Compound & Symmetry & Case & Method & Remark & Result \\
\hline
AuInO₃ & C2/c, No. 15 & biaxially strained by -3% in the (010) plane & DFT (PBE) & doubtful & reciprocal of the direction-averaged inverse hole effective mass 1.165 m_0 \\
ordered Ga₀.₅Al₀.₅As & P3̄m1, No. 164 & - & r2SCAN meta-GGA & without LO-TO splitting & top zone-centre optical mode 285 cm-1 \\